Simulation summary

r2SCAN+rVV10 predicts that a shorted capacitor of polar (Pca21) ZrO2 (111) between Ru(0001) electrodes (6 cation planes thick, hcp Ru strained to fit the film, abrupt single-domain model, polarization counted from cubic fluorite, with 1 O added for each outermost cation at its top interface, polarized toward the top interface) (remark: not checked against measurements) has an out-of-plane electric field E_z inside the film (negative if antiparallel to P) of 3.5 MV/cm.
RPBE on r2SCAN+rVV10 geometries gives an MFM capacitor at V = 0 (film: Pca21 Hf₀.₅Zr₀.₅O₂ (001), both electrodes: TiN (111) with Ti termination) (8 cation planes thick, ordered alloy, at -1% biaxial strain, rock-salt TiN strained to fit the film, abrupt single-domain model, polarization counted from cubic fluorite) (remark: not checked against measurements) an out-of-plane electric field E_z inside the film (negative if antiparallel to P) of 0.2 MV/cm.
PBEsol on r2SCAN+rVV10 geometries predicts that a Pca2_1 Hf₀.₅Zr₀.₅O₂(111) ferroelectric capacitor with Pt(111) electrodes under short-circuit boundary conditions (6 cation planes thick, ordered alloy, fcc Pt strained to fit the film, abrupt single-domain model, polarization counted from cubic fluorite, with W in place of all the outermost cations and 1 O added for each outermost cation at its top interface, polarized toward the top interface) (remark: not checked against measurements; an electrode reconstructed; the film became distorted at an interface) has an out-of-plane electric field E_z inside the film (negative if antiparallel to P) of -2.7 MV/cm.
TASK on r2SCAN+rVV10 geometries gives a shorted capacitor of wurtzite Al0.67Sc0.33N (0001) between Ti-ended TiN(111) electrodes (8 cation planes thick, ordered alloy with zigzag chains of the rarer cation, rock-salt TiN strained to fit the film, abrupt single-domain model, with Sc in place of all the outermost cations at its top interface, polarized toward the top interface) (remark: not checked against measurements; the electrode is strained by up to 5.6%) an out-of-plane electric field E_z inside the film (negative if antiparallel to P) of 5.7 MV/cm.